Computed values

[PBEsol+DMFT] trigonal Sc3RuCo2Ga3 in P31m, #157, neutral Ga-on-Co antisite defect, calculated in a cell of 27 atoms: largest screened d-shell local moment in the paramagnetic phase = 0.304 μB, largest equal-time local magnetic moment of any d shell = 1.455 μB
[PBEsol+DMFT] hexagonal FePt3(0001) slab in P63/mmc, #194, 8.9 Å thin film: largest screened d-shell local moment in the paramagnetic phase = 3.033 μB, largest equal-time local magnetic moment of any d shell = 3.156 μB
[PBEsol+DMFT] CoAs2O6 in P-31m (remark: not the ground state): largest screened d-shell local moment in the paramagnetic phase = 2.896 μB, largest equal-time local magnetic moment of any d shell = 2.917 μB
[PBEsol+DMFT] tetragonal CrIr in P4/mmm, #123: largest screened d-shell local moment in the paramagnetic phase = 0.531 μB, largest equal-time local magnetic moment of any d shell = 2.103 μB, quasiparticle mass enhancement = 1.450